{"formula": "ZnBi₂O₆", "sg": "Pmn2₁", "xc": "SCAN", "remark": "doubtful: it includes the strain energy of another functional's geometry", "formation energy [eV per atom]": -0.88}
{"formula": "TiSnSe₄", "sg": "C2/m", "xc": "vdW-DF-cx", "remark": "doubtful: it includes the strain energy of another functional's geometry", "formation energy [eV per atom]": -0.70}
{"formula": "GaAlP2", "sg": "I-42d", "xc": "GGA-PBE", "formation energy [eV per atom]": -0.52}
{"formula": "Ga4P3N", "sg": "P-43m", "xc": "PET-OMAD-S (machine-learned potential)", "formation energy [eV per atom]": -0.32}
{"formula": "Hg₂ZnTe₃", "sg": "Imm2", "xc": "PBE+D3(BJ)", "remark": "doubtful: it includes the strain energy of another functional's geometry", "formation energy [eV per atom]": -0.15}
{"formula": "Sb₂Se₃", "sg": "Pnma", "xc": "PBE+rVV10L", "remark": "doubtful: it includes the strain energy of another functional's geometry", "formation energy [eV per atom]": -0.26, "expt.": "formation enthalpy -128.7 kJ/mol, or -0.26678 eV/atom (298.15 K)"}
{"formula": "WMo₂Si₆", "sg": "C222", "xc": "GGA-PBE", "remark": "doubtful: it includes the strain energy of another functional's geometry", "formation energy [eV per atom]": -0.39}
{"formula": "CaMgH₄", "sg": "P2₁/m", "xc": "SCAN", "remark": "doubtful: it includes the strain energy of another functional's geometry", "formation energy [eV per atom]": -0.45}
{"formula": "ordered Sc₀.₇₅In₀.₂₅N", "sg": "Pm3̄m", "xc": "PET-OMat-S (machine-learned potential)", "formation energy [eV per atom]": -1.36}
{"formula": "TiTaSi₄", "sg": "C2/m", "xc": "GGA-PBE", "formation energy [eV per atom]": -0.42}
{"formula": "ordered MoS₁.₅Se₀.₅", "sg": "Cm", "case": "2D sheet, number of layers: 1", "xc": "rVV10", "remark": "doubtful: it includes the strain energy of another functional's geometry", "formation energy [eV per atom]": -0.76}
{"formula": "alpha-PbO2-type GeO₂", "xc": "rSCAN", "remark": "doubtful: it includes the strain energy of another functional's geometry", "formation energy [eV per atom]": -1.79, "expt.": "GeO2 (phase not stated): formation enthalpy -538 kJ/mol (298 K)"}